Crystal, Case, Functional, Remark, Result
the aqueous oxidation of the Si-H bond of SiH2(NH2)-H (a cluster model of hydrogen-rich nitride or polysilazane) by peracetic acid, "3 further explicit waters, etchant at 1 mol/L, multistep oxidation", PBE0-D3(BJ)/SMD//B3LYP-D4, this method missed its lab check, "Gibbs free energy of association of the separated reactants into the reactant complex at 25 °C 16.1 kJ/mol; free energy ΔG of the reaction intermediate referenced to infinitely separated reactants (adduct, 25 °C) -21.3 kJ/mol; ΔG(isolated reactants → TS2) at 25 °C (H-O forms while Si-H and O-O break in TS2) 26.9 kJ/mol; ΔG_PC relative to isolated reactants (T = 25 °C) -453.1 kJ/mol"
bare a-InGaZnO4, "C atom (in a molecule with no bond to the surface; bonded to 3 H and Si; C-Si 1.86 Å; one of 3 alike) of intact adsorbed SiMe4, coverage 0.86 × 10¹⁴ cm⁻²", PBEsol ΔSCF on r²SCAN+rVV10 geometries, "its lab check passed, but had no case like this; one small patch, and a learned potential made the glass", "C 1s BE (vs. E_vac of the adsorbate-free surface, one-point calibration to experiment) 290.12 eV"